low-density amorphous InGaZnO₄ (5.24 g/cm³), O atom (bonded to 2 In and 1 Ga; to 1 In, 1 Ga and 1 Zn without the defect; 3.64 Å from the defect) at interstitial H (charge -1; as a hydroxyl; nearest metals Zn at 2.5 Å, Ga at 2.7 Å, In at 2.9 Å, Ga at 3.3 Å and Ga at 3.6 Å) by DFT-r2SCAN (remark: such values missed their lab check; a learned potential made the glass; metals trap two of the electrons, and in HSE06 such forms are almost never as stable as charge +1; includes a lasting rearrangement of the glass; the sign means little, as η is near 1) => C_Q(¹⁷O) -3.96 MHz, EFG asymmetry parameter η 0.96